DFT results

compound	space group	system	theory	remark	result
corundum (Al2O3)	-	F–vacancy defect pair (FO–VO), net spin 0 μB at charge +3 and 1 μB at charge +2, in a metastable form at charge +2	HSE06 + one-dimensional multiphonon theory	the pair isn't bound at some charges; from an extrapolated curve; other routes probably dominate; such values missed their lab check badly, and real capture can be far faster	σ_n(T = 300 K) for direct multiphonon capture of an electron at a defect of charge +3 1.3e-21 cm²; σ_n(T = 150 K) for direct multiphonon capture of an electron at a defect of charge +3 5e-22 cm²; σ_n(T = 450 K) for direct multiphonon capture of an electron at a defect of charge +3 8.4e-21 cm²; nonradiative electron capture coefficient at 300 K, direct multiphonon emission, for a center initially in charge state +3 2.5e-14 cm³/s; E_a of the electron capture cross section around 300 K, defect initially in charge state +3 0.09 eV
ordered Hf0.5Zr0.5O2	Pc, #7	vacancy–H defect pair (v_{O}–H_{i}), on the O site with 1 Hf + 2 Zr neighbours at a mean 2.11 Å, net spin 0 μB at charge +1 and 1 μB at charge 0	r2SCAN + one-dimensional multiphonon theory with HSE06 coupling	one charge is never the lowest (negative U); from an extrapolated curve; near or past the s-wave limit, so it only shows fast capture; such values missed their lab check badly, and real capture can be far faster	σ_n(T = 300 K) for direct multiphonon capture of an electron at a defect of charge +1 3.1e-14 cm²